| crystal | symmetry | system | functional | remark | A_iso(⁶⁹Ga) [MHz] | axial hyperfine coupling constant b of ⁶⁹Ga (with A∥ = a + 2b) [MHz] |
|---|---|---|---|---|---|---|
| wurtzite GaN | P63mc | B on Ga's site next to Li on Ga's site, charge -1, spin 1/2, about C1 symmetry, nucleus: Ga with 4 N at 1.94 to 2.00 Å, 3.27 Å from the atom with the most spin | DD-PBE0 on HSE06 geometries | the isotropic part lacks core polarization | -9.79 | 0.62 |
| monoclinic gallium oxide | - | Tc substitutional on Ga, charge +2, spin 1, on the Ga site with 6 O at a mean 2.00 Å, about C1 symmetry, nucleus: Ga with 4 O at 1.82 to 1.87 Å, 3.39 Å from the atom with the most spin | DD-PBE0 on HSE06 geometries | the isotropic part lacks core polarization | 19.8 | 1.96 |